Computed values

Formula, Space group, Functional, Shear modulus [GPa], Young's modulus [GPa], lab value
Ge5Si, Pbam, r²SCAN, 53, 128, -
HfZrCl8, C2, r2SCAN+rVV10, 15, 37, -
YSiS3, R-3, r²SCAN, 14, 35, -
Hf8C5, R-3m, r²SCAN, 115, 284, -
W3O7N, Amm2, r²SCAN, 94, 246, -
AlB2-type zirconium boride, P6/mmm, r²SCAN, 239, 540, "shear modulus = 225 GPa (ceramic), Young's modulus = 503 GPa (297 K)"
Ho5In3Al, P63/mcm, GGA-PBEsol, 36, 91, -
Y5Th3B20, P1, r²SCAN, 111, 264, -
RuOs3Ge4, R3, r2SCAN+rVV10, 81, 214, -
BaSn7S8, Cm, r²SCAN, 16, 40, -
TiTaVO6, Pc, r2SCAN+U, 93, 244, -
Zn4Sn2SeS3Cl8, P2/c, r2SCAN+rVV10, 12, 31, -
Sc3C4, P4/mmm, r²SCAN, 42, 114, -
MgNiF6, R-3, r²SCAN, 40, 92, -
tetraboron carbide, Cm, r²SCAN, 212, 495, "B4C (R-3m): shear modulus = 200 GPa, Young's modulus = 448 GPa (293 K)"
IrSb2, P21/c, r2SCAN+rVV10, 84, 209, -
Mo4Te5Se3, Cm, r2SCAN+rVV10, 27, 66, -
InSbS3, Pnma, r2SCAN+rVV10, 19, 49, -
CaB2C16, Cmmm, r²SCAN, 83, 203, -
Ni3Ga3Si4, Im-3m, r²SCAN, 63, 166, -
KCoO2, R-3m, r2SCAN+U, 93, 231, -
Ti2SiN, R-3m, r²SCAN, 45, 125, -
Sr3YO4, P2/c, r2SCAN+rVV10, 70, 173, -
HgIBr, Cmc21, r2SCAN+rVV10, 6, 14, -
NaAg3Bi2Ni4V6O24, C2/c, r2SCAN+U, 46, 121, -
ScNbN2, P21/m, r²SCAN, 146, 368, -
orthorhombic perovskite NdRuO3, -, r²SCAN, 68, 184, -
YCuO2, P-6m2, r2SCAN+U, 38, 102, -
LiBi3, P4/mmm, r2SCAN+rVV10, 13, 36, -
K3Cu3P2, R-3m, r2SCAN+rVV10, 15, 39, -
MgCdZnAsP, P3m1, r2SCAN+rVV10, 23, 63, -
TaMo2, P4/mmm, r²SCAN, 107, 282, -